- KLi₆PO₆ in R3̄m: PBEsol mean electronic relative permittivity 3.142, mean lattice thermal conductivity at 300 K 9.508 W/(m K), lattice thermal conductivity across the c axis at 300 K 9.520 W/(m K), lattice thermal conductivity along the c axis at 300 K 9.485 W/(m K), mean lattice thermal conductivity at 300 K with a single isotope of each element 9.639 W/(m K), long-wavelength refractive index (mean over directions) 1.773
- YV₂Ga₂ in I4/mmm, pressure: 15 GPa: r²SCAN+SOC volume 15.7 Å³/atom
- As₂Se₃ in P3̄m1: optB86b-vdW lowest optical phonon at the zone centre (negative if imaginary) 65.73 cm⁻¹
- InB₃As₂Sb₂ in P4̄m2: HSE06 volume 19.0 Å³/atom